At the SCAN+rVV10 level, As3Pd4Sr2 (1 0 0) (space group I-4m2) (film 4.3 angstroms in thickness) shows a workfunction of 3.9 eV.
According to DFT (r2SCAN), Co4Cu (10-11) (space group R-3m) (film 4.2 angstroms in thickness) has a workfunction of 4.5 eV.
At the hybrid DFT (HSE06) level, CoGe2Y (0 0 1) (space group Cmcm) (film 6.1 angstroms in thickness) (remark: doubtful) shows a workfunction of 4.3 eV.
According to hybrid DFT (HSE06), CoIr2Ti4 (10-11) (space group R-3m) (film 10.9 angstroms in thickness) (remark: doubtful) has a workfunction of 3.5 eV.